AuGaHfO3 (P21/c) was studied in r²SCAN+rVV10, where its formation energy equals -2.5 eV/atom.
tetragonal TaPt<sub>2</sub> (I4/mmm, #139) was studied in r2SCAN meta-GGA, where its formation energy equals -0.8 eV/atom.
Within r2SCAN meta-GGA, La3Au5Si2 (Cmcm) is found to have a net magnetic moment of 0.0 μB/atom.
rhombohedral GdCo (R-3m, #166) was studied in r2SCAN meta-GGA, where its volume equals 23 Å³/atom.
Within r2SCAN meta-GGA, cubic MgTi<sub>2</sub>Au (F-43m, #216) is found to have a net magnetic moment of 0.8 μB/atom.
cubic TiTaMn<sub>4</sub> (F-43m, #216) was studied in r2SCAN meta-GGA, where its formation energy equals -0.1 eV/atom.
Ti3Mn3C (Fd-3m) was studied in r2SCAN meta-GGA, where its volume equals 14 Å³/atom.
CrVO4-type indium vanadate was studied in G0W0@r²SCAN, before the exciton, where its calculated band gap by G0W0, before the exciton equals 5.36 eV.
Within r²SCAN+rVV10, BeSi2O5 (Ccc2) is found to have a formation energy of -3.0 eV/atom.
Within r2SCAN meta-GGA, monoclinic Sr<sub>2</sub>RhSe<sub>3</sub>F (Pc, #7) is found to have a formation energy of -2.0 eV/atom.
Within r²SCAN+rVV10, orthorhombic IrTaO<sub>5</sub> (Cmmm, #65) (remark: the magnetic order is undecided) is found to have a largest atomic moment of 0.07 μB, a magnetisation of 0.01 T, a size of the spin polarisation at Fermi level of 40 % and a lead of parallel spins over the best other order of 1 meV per magnetic atom.
orthorhombic Sr<sub>2</sub>Al<sub>5</sub> (Cmcm, #63) (spin-restricted) was studied in r2SCAN meta-GGA, where its formation energy equals -0.3 eV/atom.
Within r2SCAN meta-GGA, tetragonal SrAgAuGe (I4/mmm, #139) is found to have a density of 8.21 g/cm³, an energy above competing phases of 147 meV/atom, a cohesive energy of 3.41 eV/atom and a states at Fermi level of 0.26 per eV per atom.
Within r2SCAN meta-GGA, a (011)-oriented triclinic Al<sub>2</sub>Ge<sub>2</sub>O<sub>7</sub> surface (P-1, #2) is found to have a surface energy of 1.4 J/m2.
trigonal Pb<sub>2</sub>S (P-3m1, #164) was studied in r²SCAN+rVV10, where its formation energy equals -0.2 eV/atom.
MnAl12 (Im-3) was studied in r2SCAN meta-GGA, where its shear modulus equals 66 GPa and its Young's modulus equals 156 GPa.
Within r2SCAN meta-GGA, orthorhombic NiTh<sub>5</sub>N<sub>4</sub> (Cmcm, #63) is found to have a bulk modulus of 155 GPa.
ScIrH3 (P4/mbm) was studied in r2SCAN meta-GGA, where its density equals 8.91 g/cm³, its energy above competing phases equals 228 meV/atom, its cohesive energy equals 4.06 eV/atom and its states at Fermi level equals 0.39 per eV per atom.
Within r²SCAN+rVV10, V3AlBi (P2_1/m) is found to have a formation energy of -0.1 eV/atom.
Within r2SCAN meta-GGA, rhombohedral Al<sub>2</sub>C (R-3m, #166) (spin-restricted) is found to have a volume of 13 Å³/atom.
Within DFT (PBEsol), tetragonal CaCoN (P4<sub>2</sub>/mmc, #131) is found to have a density of 4.38 g/cm³, an energy above competing phases of -56 meV/atom and a states at Fermi level of 0.27 per eV per atom.
Co3Si (Cmcm) was studied in DFT (PBEsol), where its largest atomic moment equals 1.59 μB, its magnetisation equals 0.81 T, its size of the spin polarisation at Fermi level equals 12 % and its lead of parallel spins over the best other order equals 33 meV per magnetic atom.
Within r²SCANh, SrHfTa2O6 (Pmmm) is found to have a formation energy of -3.2 eV/atom.
Within r²SCAN+U, triclinic Li<sub>2</sub>RuWO<sub>6</sub> (P1, #1) is found to have a volume of 11 Å³/atom.
trigonal PdVSe<sub>4</sub> (P-3m1, #164) was studied in r2SCAN meta-GGA, where its formation energy equals -0.5 eV/atom.
Within r²SCAN+rVV10, ZrTiWS7 (P1) is found to have a density of 4.56 g/cm³, an energy above competing phases of 56 meV/atom, a cohesive energy of 5.33 eV/atom and a states at Fermi level of 0.05 per eV per atom.
monoclinic CaTi<sub>5</sub>Ag (C2/m, #12) was studied in r2SCAN meta-GGA, where its largest atomic moment equals 0.94 μB, its magnetisation equals 0.00 T and its size of the spin polarisation at Fermi level equals 0.00 %.
Within r2SCAN meta-GGA, Na2OsF7 (Fd-3m) is found to have a density of 4.67 g/cm³ and a cohesive energy of 4.09 eV/atom.
Within HSE06 hybrid DFT, orthorhombic PdHf<sub>2</sub>O<sub>6</sub> (Pnma, #62) is found to have a calculated band gap of 3.7 eV.
Within r2SCAN meta-GGA, trigonal Sr<sub>2</sub>La<sub>2</sub>O<sub>5</sub> (P-3m1, #164) is found to have a net magnetic moment of 0.0 μB/atom.
Within r²SCAN+rVV10, trigonal TlAu<sub>3</sub>Se<sub>2</sub> (P-3m1, #164) is found to have a formation energy of -0.1 eV/atom.
tetragonal Fe<sub>3</sub>Ir<sub>4</sub>Ga (P4/mmm, #123) was studied in r2SCAN meta-GGA, where its largest atomic moment equals 3.43 μB, its magnetisation equals 0.52 T, its size of the spin polarisation at Fermi level equals 2 % and its lead of parallel spins over the best other order equals -80 meV per magnetic atom.